Simulation summary

- Ir(acac)(CO)2 on the O-precovered Ir(111) slab, 7.4 O nm⁻², 1.61 nm² cell, acac: acetylacetonate: optB88-vdW//rev-vdW-DF2 (remark: the same calculation in rev-vdW-DF2 missed its lab check on clean surfaces) adsorption energy ΔE_ads (exothermic negative) -1.87 eV, ΔE_ads relative to the clean surface (positive = weaker adsorption) 1.13 eV